## Ru₃IrNi₂ [P3m1]
HSE06 results
G_VRH: 140.9 GPa
VRH-averaged elastic modulus E: 365.9 GPa
C11: 539.2 GPa
C12: 202.3 GPa
C13: 179.2 GPa
C33: 522.4 GPa

## Y₃ScIr₄ [P4/mmm]
PET-OMat-S (machine-learned potential) results
G_VRH: 49.30 GPa
VRH-averaged elastic modulus E: 132.0 GPa
C11: 186.4 GPa
C12: 101.0 GPa
C13: 113.6 GPa
C33: 196.4 GPa

## HfReSn2S8 [C2/m]
PET-MAD-S 1.6 (machine-learned potential) results
G_VRH: 25.20 GPa
VRH-averaged elastic modulus E: 62.42 GPa
ν (Hill average): 0.239
longitudinal acoustic velocity (polycrystalline average): 3.764 km s⁻¹
vt (polycrystal): 2.205 km s⁻¹
θD from the mean sound velocity: 256.2 K

## AlB₃P₃As [Pm]
PET-OMAD-S (machine-learned potential) results
G_VRH: 82.98 GPa
VRH-averaged elastic modulus E: 203.8 GPa
ν (Hill average): 0.228
Vickers hardness (empirical model): 12.53 GPa
longitudinal acoustic velocity (polycrystalline average): 8.392 km s⁻¹
vt (polycrystal): 4.981 km s⁻¹

## Mo₃Al [Immm]
MACE-MPA-0 (machine-learned potential) results
G_VRH: 84.82 GPa
VRH-averaged elastic modulus E: 227.7 GPa
ν (Hill average): 0.342
longitudinal acoustic velocity (polycrystalline average): 6.461 km s⁻¹
vt (polycrystal): 3.167 km s⁻¹
θD from the mean sound velocity: 425.1 K

## Zn4Cu [I4/mmm]
MACE-MPA-0 (machine-learned potential) results
G_VRH: 23.46 GPa
VRH-averaged elastic modulus E: 63.82 GPa
C11: 109.8 GPa
C12: 53.06 GPa
C13: 63.41 GPa
C33: 104.5 GPa

## CaLu2SnO6 [R3]
SevenNet-0 (machine-learned potential) results
G_VRH: 60.47 GPa
VRH-averaged elastic modulus E: 158.0 GPa
C11: 235.3 GPa
C12: 117.0 GPa
C13: 88.32 GPa
C33: 183.3 GPa

## BaTa₂As₂O₁₁ [R-3m]
MACE-MPA-0 (machine-learned potential) results
G_VRH: 40.92 GPa
VRH-averaged elastic modulus E: 103.2 GPa
C11: 171.6 GPa
C12: 72.32 GPa
C13: 36.82 GPa
C33: 78.15 GPa